Calculated properties

DFT-HSE06 gives ScIrSe3 (space group Pna2_1) a calculated least direct gap of 1.20 eV.
DFT-r2SCAN predicts that MgIn2Ga2O7 (space group P6_3mc) has a density of 6.05 g/cm³, an energy above competing phases of 33 meV/atom and a cohesive energy of 4.81 eV/atom.
DFT-r2SCAN gives aluminium nitride (space group Pnnm) a shear modulus of 126 GPa and a Young's modulus of 314 GPa. When AlN (P63mc) is measured, the shear modulus is 137 GPa (ceramic, 298 K) and the Young's modulus is 340 GPa.
DFT-r2SCAN gives ZrSn3O8 (space group Pmmm) an electronic permittivity by r2SCAN of 4.22.